DFT results

Q: What does r²SCAN with a full core hole give for a hydroxyl's O at interstitial H (charge +1) in amorphous 1:1:4 indium-gallium-zinc oxide (remark: such values missed their lab check; a learned potential made the glass; most sites include a lasting rearrangement of the glass)?
A: The scatter (1σ) of the shift of the centroid of the O K-edge absorption (over 23 sites) is 0.23 eV, the shift of the centroid of the O K-edge absorption (relative to the same atom without the defect, mean over the 4 sites where it's bonded to 1 Ga and 2 Zn) is 0.92 eV, the shift of the centroid of the O K-edge absorption (relative to the same atom without the defect, mean over the 6 sites where it's bonded to 1 In and 2 Zn) is 1.04 eV and the shift of the centroid of the O K-edge absorption (relative to the same atom without the defect, mean over the 5 sites where it's bonded to 3 Zn) is 0.74 eV.